Computed values

Y3O3TeCl (P4mm) | DFT-HSE06 | computed electronic band gap 0.00 eV
HgBH3Te (P31) | DFT-HSE06 | computed electronic band gap 3.10 eV
sodium niobium oxide (NaNbO3) (I-42d) | DD-r2SCANH with spin-orbit coupling | computed electronic band gap 5.08 eV; vs measured: NaNbO3 (perovskite, Pbcm): band gap = 3.3 eV
Co5Ga8 (P4/mmm) | DFT-r2SCAN | computed electronic band gap 0.00 eV
Sc3Zr3Si2P4S24Cl (P1) | DFT-HSE06 | computed electronic band gap 2.51 eV
SrCaMoO5 (C2) | DFT-r2SCAN | computed electronic band gap 2.91 eV
CoGaGeO5 (P2/m) | r2SCAN+U | computed electronic band gap 2.35 eV
MgSiO2(CO3) (P1) | r2SCAN+rVV10 | computed electronic band gap 5.24 eV
Cs(O2)2Cl (I4/mmm) | DFT-HSE06 | computed electronic band gap 2.95 eV
Ag2CrV3S8 (R3m) | r2SCAN+rVV10 | computed electronic band gap 0.00 eV
NbO(SeO3)F (P21/m) | r2SCAN+rVV10 | computed electronic band gap 3.01 eV
Cu5O4 (Cmmm) | r2SCAN+U | computed electronic band gap 0.53 eV